An O-site vacancy in hexagonal La$_{2}$O$_{3}$ (6-fold La-coordinated O site, mean distance 2.73 Å, total magnetic moment 0 μB for q = 0 and 1 μB for q = -1) was studied in HSE (remark: one charge is never the lowest (negative U); from an extrapolated curve; such values missed their lab check), where its relaxation energy (charge -1, from the geometry of charge 0) equals 0.85 eV and its Huang Rhys factor (charge -1, from the geometry of charge 0) equals 25.
Within optB86b-vdW on r2SCAN geometries, Mn on the N site in Mo$_{2}$N (I4$_{1}$/amd) (remark: not checked against measurements; the host's order may not be its lowest; the perfect host can distort, which makes this less sure) is found to have a solution energy (against bulk Mn and N2) of 4.48 eV.
Within r²SCAN, N interstitial at the Σ3 (112)[1$\bar{1}$0] symmetric tilt grain boundary in CsCl-type IrAl (1 solute atom per 0.88 nm²) (remark: not checked against measurements) is found to have a Rice-Wang change in the work of separation per solute atom (negative if embrittling) (solute at its most stable site on either fracture surface) of -0.99 eV, a change in the work of separation per area (solute at its most stable site on either fracture surface) of -0.18 J/m² and a free-surface segregation energy from an interstitial site in bulk IrAl (negative if bound) (solute at its most stable site on either fracture surface) of -3.15 eV.
interstitial N at the RuAl(110)/Ta-terminated WC-type TaN(0001) interface (1.51 nm² of interface per solute atom, surface cell ratio 6:10, relative rotation 24.7°, residual TaN strain 1.6% / -0.5%) was studied in r²SCAN (remark: this method missed its lab check; an idealized interface, with no sites tried inside the TaN; its electronic state is unsure; the host has moments that may be an artifact; the conductor would break within itself first), where its Rice-Wang change in the work of separation per solute atom (negative if embrittling) (solute on the TaN fracture surface) equals -1.81 eV and its change in the work of separation per area (solute on the TaN fracture surface) equals -0.19 J/m².
anion dissociation (TaCl$_{4}$⁻ → TaCl$_{3}$⁻ + Cl, gas phase) was studied in ωB97M-V//ωB97X-D3(BJ) (remark: not checked against measurements; a ground state's spin is unsure), where its dissociation energy at 0 K equals 4.92 eV.
Within HSE06 + transition-state theory with r2SCAN prefactors, amorphous InGaZnO$_{4}$ containing an H_i defect (average over samples) (remark: a learned potential made the glass; the activation energy is too high, to judge by measurements) is found to have a log10 of the defect's diffusivity in cm²/s (at 100 °C, Fermi level at the conduction band minimum, with trapping at charge -1) of -19.0, a log10 of the defect's diffusivity in cm²/s (at 200 °C, Fermi level at the conduction band minimum, with trapping at charge -1) of -15.2, a log10 of the defect's diffusivity in cm²/s (at 300 °C, Fermi level at the conduction band minimum, with trapping at charge -1) of -12.8 and a log10 of the defect's diffusivity in cm²/s (at 400 °C, Fermi level at the conduction band minimum, with trapping at charge -1) of -11.1.
The etch step (*Ge)2(*GeF)SiF + F(g) → (*Ge)2SiF2 + *GeF• (F• breaking the Si-Ge dimer bond, from the Si side) on Si$_{0.5}$Ge$_{0.5}$(100) (2×1) reconstruction with one F on each atom of the dimers (Si site with initial d(Si–F) = 1.59 Å and d(Si–Ge) = 2.38, 2.39, 2.46 Å, 1.22 nm² supercell) was studied in r2SCAN+rVV10 (remark: one random arrangement of the alloy), where its zero-point correction to the reaction energy (from the separated reactants to the product) equals 0.06 eV.
Within CCSD(T) with measured sublimation enthalpies, the reaction IrCl(CO)3(g) + 1/2 chd(g) → Ir(s) + 1/2 C6H6(g) + 3 CO(g) + HCl(g) (chd: 1,3-cyclohexadiene) is found to have a reaction enthalpy at 298 K of 1.18 eV.
Within LDA, wurtzite GaN with Sr on 8.33% of the cation sites and Ge on 8.33% of the cation sites (stress-free, one quasi-random Ga40Sr4Ge4N48 cell) (remark: not checked against measurements; the atoms moved further after the cell was relaxed, which leaves some stress) is found to have a longitudinal sound speed along c at open circuit of 7.41 km/s.
A Ga atom (neighbours O at 1.87, 1.89, 1.92, 2.05 and 2.18 Å; nearest metal Zn at 3.08 Å; 2.62 Å from the defect) at interstitial H (charge +1; as a hydroxyl; nearest metals Ga at 2.4 Å, Zn at 2.4 Å, Ga at 2.6 Å, Ga at 3.1 Å and Ga at 3.2 Å) in amorphous Ga-Zn-O with Ga:Zn = 5:1 was studied in r²SCAN (remark: such values missed their lab check; a learned potential made the glass), where its quadrupole coupling C_Q of ⁷¹Ga equals 16.1 MHz and its field-gradient asymmetry η equals 0.02.
Within LDA, Sr$_{2}$TiO$_{4}$ (Ruddlesden-Popper) ((001) film clamped to the lattice of LaNiO3, space group I4/mmm, the ideal Ruddlesden-Popper cell's axes a ≤ b) (remark: the same calculation in PBEsol on the r2SCAN+rVV10 structure missed its lab check) is found to have an optical permittivity along a of 5.21, an optical permittivity along b of 5.21 and an optical permittivity along c of 4.81.
CH3NCH2 adsorbed on Al-terminated RuAl(100) was studied in r2SCAN+rVV10//rev-vdW-DF2 (remark: the same calculation in rev-vdW-DF2 missed its lab check), where its adsorption energy (negative if bound) equals -1.56 eV and its formation energy (against CH4(g), NH3(g) and H2(g)) equals 1.93 eV.
dissociative electron capture by TiCl$_{2}$(NH$_{2}$)$_{2}$ in the gas phase giving TiCl$_{2}$(NH$_{2}$) + NH$_{2}$⁻ was studied in ωB97M-V//ωB97X-D3(BJ) (remark: not checked against measurements), where its thermochemical threshold energy at 0 K equals 2.60 eV.
Within r²SCAN, an O atom (neighbours Zn at 1.83 Å (which has 3 O), Zn at 1.93 Å (4 O), Zn at 1.94 Å (4 O); 3.13 Å from the defect) at an O vacancy (charge +1; the missing O was bonded to 1 Ga and 3 Zn; nearest metals Ga at 1.7 Å, Zn at 1.9 Å, Zn at 2.5 Å, Zn at 2.7 Å and Ga at 3.2 Å) in amorphous Ga-Zn oxide (Ga:Zn = 1:5) (remark: not checked against measurements; a learned potential made the glass; this form is never the stable one in HSE06) is found to have an isotropic ¹⁷O hyperfine coupling of -46.4 MHz, a principal ¹⁷O hyperfine value (smallest in size) of -31.2 MHz, a principal ¹⁷O hyperfine value (middle in size) of -31.5 MHz and a principal ¹⁷O hyperfine value (largest in size) of -76.5 MHz.
Within binary-encounter-Bethe (BEB) theory on Hartree-Fock orbitals with an ωB97M-V threshold, gaseous IrCl3(OH) (name: trichloro(hydroxo)iridium) (remark: not checked against measurements; its ionization threshold is unsure; Hartree-Fock's electronic state may differ from DFT's) is found to have a total electron-impact ionization cross section at 12 eV of 0.0873 Å², a total electron-impact ionization cross section at 15 eV of 1.13 Å², a total electron-impact ionization cross section at 20 eV of 4.31 Å², a total electron-impact ionization cross section at 30 eV of 9.09 Å², a total electron-impact ionization cross section at 50 eV of 13.3 Å² and a total electron-impact ionization cross section at 70 eV of 14.4 Å².
An interstitial Fe atom in monoclinic HfO$_{2}$ (P2$_{1}$/c) (charge state +3, 3 unpaired electrons, free-carrier scattering neglected, defect concentration 1 × 10²⁰ cm⁻³, directionally averaged) was studied in r2SCAN + T-matrix and Boltzmann transport (remark: this method missed its lab check on dopants that give free carriers; the defect's scattering is probably a little low; leaves out scattering by the defect's spin or reorientation; the host's anharmonic force constants fit less well than usual), where its lattice thermal conductivity at 300 K (free paths limited by boundaries to 20 nm) equals 4.48 W/(m K), its lattice thermal conductivity at 300 K (free paths limited by boundaries to 100 nm) equals 6.61 W/(m K) and its lattice thermal conductivity at 300 K (free paths limited by boundaries to 1000 nm) equals 9.06 W/(m K).